First-principles data

crystal  space group  case  method  remark  result
orthorhombic Sr-Zn-Ga compound SrZnGa  Imm2  Vac_Sr[0] center (16-fold site), 24-atom supercell, referenced to the pure elements  HSE06 hybrid DFT  doubtful: it includes the strain energy of another functional's geometry  energy of formation 2.1 eV
La3Pt2In3  P-62m  (10-10) surface, 20.2 Å film  AM05  -  work function Φ 2.4 eV
orthorhombic Ca-Y-Ag compound CaY5Ag3  Amm2  -  HSE06 hybrid DFT  -  calculated energy gap 0.0 eV
D023 zirconium trialuminide(100) surface  I4/mmm  8.0 Å slab  r2SCAN meta-GGA  doubtful  mean density of states in a window of roughly ±0.2 eV centred on EF 0.461 states/eV per atom
cubic Sc-Zr-Ru-Fe compound ScZrRuFe  F-43m  -  vdW-DF-cx  -  mean density of states in a window of roughly ±0.2 eV centred on EF 0.721 states/eV per atom; mean Fermi velocity ⟨vF⟩ 4.142 10⁵ m/s
orthorhombic lead titanium oxide (PbTi2O5)  Pmmn  Vac_Pb[0] center, simulation box of 32 atoms  DFT-LDA  -  calculated energy of the lowest unoccupied state relative to the highest occupied state 0.918 eV
Fe3CoPt4Ni6  Pm  -  GGA-PBEsol  -  formation enthalpy 0.0 eV atom⁻¹
rhombohedral ordered PbSe0.4Te0.6(11-20) surface  R-3m  8.9 Å slab  HSE06 hybrid DFT  -  electron affinity (EA) 3.6 eV
tetragonal zirconium gallium selenide (ZrGaSe)  P4/nmm  S_Se center, 1 out of 8  GAM  -  substitution energy -0.4 eV
rhombohedral cesium rhenium fluoride (CsReF6)  R-3  (11-20) facet, 4.0 Å slab  HISS  -  calculated energy gap 3.2 eV
monoclinic KCaBrI2(010) surface  P21/m  6.9 Å slab  PET-OMAD-S+D3(BJ) (machine-learned potential)  -  surface energy 0.4 J/m²
MgCu2-type BaPt2  -  -  r2SCAN meta-GGA  -  mean density of states in a window of roughly ±0.4 eV centred on EF 0.437 states/eV per atom
MnAu7  C2/m  Mo substituting for Mn, 1 in 4  GGA-PBEsol  -  a-axis lattice constant 5.781 Å; cell parameter along the b axis 5.774 Å; unit-cell edge length c 8.520 Å; mean dopant-site bond length (CN = 12) 2.843 Å; relative change in mean atomic volume 0.161 %
orthorhombic Zr-In-Sn compound ZrInSn  Cmcm  -  r2SCAN meta-GGA  -  mean density of states in a window of roughly ±0.2 eV centred on EF 0.480 states/eV per atom
trigonal scandium indium gallium nitride (Sc4InGa3N8)  P3m1  -  DD-RSH-CAM  -  calculated max. energy gap near EF 2.769 eV; calculated energy of the lowest unoccupied state relative to the highest occupied state 2.769 eV
tetragonal indium gallium telluride (In2GaTe3)  I4/mmm  (110) facet, 9.1 Å slab  r2SCAN meta-GGA  -  surface energy 0.2 J/m²